orthorhombic radium germanide (Ra2Ge) (Pnma)
functional: r2SCAN
remark: without scattering by electrons; metallic, and in good metals electrons carry most of the heat; the lattice part leaves out scattering by electrons, so may be too high
r2SCAN-BTE κl ∥ a at 300 K: 0.64 W m⁻¹ K⁻¹
κph(300 K) parallel to b from the Peierls–Boltzmann equation at the r²SCAN level: 0.66 W m⁻¹ K⁻¹
κL along c at 300 K (r2SCAN-BTE): 0.62 W m⁻¹ K⁻¹
average lattice thermal conductivity κL at 300 K without isotope scattering (Boltzmann transport equation, r2SCAN): 0.64 W m⁻¹ K⁻¹
lattice thermal conductivity along the most conductive direction at 300 K (BTE, r2SCAN): 0.66 W m⁻¹ K⁻¹

orthorhombic Cu2SiSe2S (Cmc2_1)
functional: r2SCAN
r2SCAN-BTE κl ∥ a at 300 K: 3.99 W m⁻¹ K⁻¹
κph(300 K) parallel to b from the Peierls–Boltzmann equation at the r²SCAN level: 3.99 W m⁻¹ K⁻¹
κL along c at 300 K (r2SCAN-BTE): 4.71 W m⁻¹ K⁻¹
phonon MFP at 50% of cumulative κL at 300 K from the Boltzmann transport equation with r2SCAN: 198.4 nm
average lattice thermal conductivity κL at 300 K without isotope scattering (Boltzmann transport equation, r2SCAN): 4.27 W m⁻¹ K⁻¹
four-phonon scattering fraction for heat-carrying modes at 300 K from the Boltzmann transport equation with r2SCAN: 13.1 %

trigonal calcium bismuth oxide (CaBi2O6) (P-31m)
functional: r2SCAN
r2SCAN-BTE κl ∥ a at 300 K: 8.22 W m⁻¹ K⁻¹
κph(300 K) parallel to b from the Peierls–Boltzmann equation at the r²SCAN level: 8.22 W m⁻¹ K⁻¹
κL along c at 300 K (r2SCAN-BTE): 3.73 W m⁻¹ K⁻¹
phonon MFP at 50% of cumulative κL at 300 K from the Boltzmann transport equation with r2SCAN: 35.5 nm
average lattice thermal conductivity κL at 300 K without isotope scattering (Boltzmann transport equation, r2SCAN): 6.74 W m⁻¹ K⁻¹
four-phonon scattering fraction for heat-carrying modes at 300 K from the Boltzmann transport equation with r2SCAN: 4.2 %

triclinic copper zinc gallium sulfide (CuZn3GaS5) (P1)
functional: r2SCAN
r2SCAN-BTE κl ∥ a at 300 K: 16.74 W m⁻¹ K⁻¹
κph(300 K) parallel to b from the Peierls–Boltzmann equation at the r²SCAN level: 14.90 W m⁻¹ K⁻¹
κL along c at 300 K (r2SCAN-BTE): 14.90 W m⁻¹ K⁻¹
phonon MFP at 50% of cumulative κL at 300 K from the Boltzmann transport equation with r2SCAN: 316.4 nm
average lattice thermal conductivity κL at 300 K without isotope scattering (Boltzmann transport equation, r2SCAN): 15.82 W m⁻¹ K⁻¹
four-phonon scattering fraction for heat-carrying modes at 300 K from the Boltzmann transport equation with r2SCAN: 13.7 %